{"formula": "KNb4O6", "sg": "P4/mmm, #123", "case": "r2SCAN structure", "xc": "r²SCAN", "mean Fermi velocity [×10⁵ m/s]": 4.92}
{"formula": "GaZr2", "sg": "I4/mcm, #140", "case": "r2SCAN structure", "xc": "HSE06", "mean Fermi velocity [×10⁵ m/s]": 4.81}
{"formula": "In3Pd2", "sg": "P-3m1, #164", "case": "r2SCAN structure", "xc": "r²SCAN", "mean Fermi velocity [×10⁵ m/s]": 10.2}
{"formula": "CNb2P MAX phase", "case": "r2SCAN structure", "xc": "r²SCAN", "mean Fermi velocity [×10⁵ m/s]": 6.67}
{"formula": "B11 ZrAg", "sg": "P4/nmm", "case": "r2SCAN structure", "xc": "r²SCAN", "mean Fermi velocity [×10⁵ m/s]": 5.49}
{"formula": "CoSiTa", "sg": "Pnma, #62", "case": "r2SCAN structure, axes b < a < c", "xc": "r²SCAN", "mean Fermi velocity [×10⁵ m/s]": 2.43}
{"formula": "MoSiZr", "sg": "Pnma, #62", "case": "r2SCAN structure, axes b < a < c", "xc": "HSE06", "mean Fermi velocity [×10⁵ m/s]": 4.81}
{"formula": "Ni3Sn4", "sg": "C2/m, #12", "case": "r2SCAN structure, axes b < c < a", "xc": "HSE06", "mean Fermi velocity [×10⁵ m/s]": 8.99}